{"compound": "AgPb7Sn8Te16", "space_group": "P1, No. 1", "method": "HSEsol", "magnetic moment [μB per atom]": 0.00}
{"compound": "C3H3O3N7", "space_group": "P-1", "system": "Ga on C's site", "method": "the study of a defect (r2SCAN+rVV10, against HSE06's band edges)", "defect's formation energy in mid-gap, under the growth that favours it [eV]": 2.92}
{"compound": "BaAs2O6", "space_group": "C2/c", "system": "(010) surface", "method": "r²SCAN", "surface energy [J/m²]": 0.63}
{"compound": "SrRh3Sb2", "space_group": "C2/m, No. 12", "system": "(11-3) slab", "method": "PBEsol", "surface energy [J/m²]": 1.15}